DFT results

Formula & Symmetry & Case & Theory & Remark & Result \\
\hline
orthorhombic La2SeO5 & Aem2, orthorhombic & - & rVV10 & without LO-TO splitting & highest phonon wavenumber at q = 0 (without LO–TO splitting) 751 cm-1 \\
IrAl3 & Pm-3n & - & SCAN & - & cell volume per atom 14.1 Å3/atom \\
rhombohedral Rb3ScAl2Sb3H3 & R3, rhombohedral & - & DFT (r2SCAN) & - & theoretical bandgap energy 1.97 eV \\
Y4N3 & I4/mmm & - & r2SCAN+SOC & - & cell volume per atom 17.0 Å3/atom \\
monoclinic In3Se2S2 & C2/m, monoclinic & -1.5% biaxial strain in the (001) plane & DFT (PBEsol) & without LO-TO splitting & highest phonon wavenumber at q = 0 (without LO–TO splitting) 233 cm-1 \\
zinc-blende Si0.5Ge0.5 & - & at 3 GPa & PET-OMAD-S (machine-learned potential) & - & bulk modulus B_0 90 GPa \\
orthorhombic ScCu2Au2Sn & Imm2, orthorhombic & - & PET-MAD-S 1.6 (machine-learned potential) & - & cell volume per atom 17.1 Å3/atom \\
hexagonal Sc2SeP & P63/mmc, hexagonal & - & DFT (PBEsol) & - & bulk modulus B_0 98 GPa \\
Rh2Sn3Si & Fmm2 & - & DFT (r2SCAN) & - & lowest optical phonon frequency at Γ (imaginary shown as negative) 25.13 cm-1 \\
hexagonal LiCuSe & P-6m2, hexagonal & - & SevenNet-l3i5 (machine-learned potential) & - & cell volume per atom 17.9 Å3/atom \\
tetragonal SrMnSn & P4/nmm, tetragonal & - & hybrid DFT (HSE06) & - & largest local spin magnetic moment μ_spin 4.336 μB \\
monoclinic Ra3Sr3SO5 & Cm, monoclinic & - & DFT (PBEsol) & - & total (electronic + ionic) dielectric constant 21.2 \\